Computed values

- oxygen-vacancy–hydrogen complex near the interface of an amorphous HfO2 film on amorphous Al2O3, in the amorphous Al2O3, 0.1 Å away from interface 1: HSE06 (remark: one site in one model; the passivant doesn't stay bonded at the defect) shortest bond length of the H atom, to O, charge state +2 0.987 Å, q_IAO(H), charge state +2 0.36 e, maximum Hirshfeld spin moment on a single atom (Hf), charge state +2 0.29 μ_B